crystal	symmetry	system	functional	remark	result	measured
CdInAlO4	R3m, No. 160	uniaxial strain ε = -2% along [0001]	PET-OMAD-S (machine-learned potential)	-	E_strain 2.912 meV atom⁻¹; uniaxial stress (tension positive) -3.790 GPa	-
Ba2TiTaO6	P4/mmm, No. 123	-	DFT-LDA	doubtful: it includes the strain energy of another functional's geometry	enthalpy of formation -3.4 eV atom⁻¹	-
L-SbOF	Pnma, No. 62	-	DFT-LDA	-	theoretical electronic band gap 3.1 eV	-
InS	P-6m2, No. 187	-	rev-vdW-DF2	doubtful: it includes the strain energy of another functional's geometry	enthalpy of formation -0.6 eV atom⁻¹	InS (Pnnm): formation enthalpy = -133.9 kJ/mol (298 K)
Cu2FeGeS4	I-42m	-	DFT (PBEsol)	-	unit-cell edge length a 5.244 angstrom; unit-cell edge length c 10.37 angstrom; calculated density 4.469 g/cc; mean nearest-neighbour distance 2.259 angstrom	a = 5.33 Å (tetragonal), density = 4.25 g/cm³ (tetragonal, experimental density)
In2AlN3	Imm2, No. 44	-	DFT (PBE)	-	softest optical mode frequency at q = 0 (negative if unstable) 104.0 cm^-1	-
ZrNiGe2Si2	C2, No. 5	-	DFT (PBEsol)	-	volume 15 Å^3/atom	-
AgAlPt3O8	R3m	-	PW91	-	enthalpy of formation -0.8 eV atom⁻¹	-
CaSnPbCl6	P312, No. 149	(0001)-plane biaxial strain: -2.4%	DFT (PBE)	-	effective mass of electrons 0.61 m0	-
Zr2Nb3C2N3	R3m, No. 160	(11-20)-plane biaxial strain: +1%	DFT (r2SCAN)	-	volume 12 Å^3/atom	-
BaAl2HfO6	R32, No. 155	lattice parameters set to BaAl2TiO6 values	SevenNet-l3i5 (machine-learned potential)	without LO-TO splitting	highest Γ-point phonon frequency 738 cm^-1	-
lonsdaleite (C)	P63/mmc	+0.8% biaxial strain in the (0001) plane	DFT (PBE)	-	effective mass of electrons 0.39 m0	unstrained C (diamond, Fd-3m): electron mass = 0.386 m_e (single crystal, conductivity, time-resolved cyclotron resonance)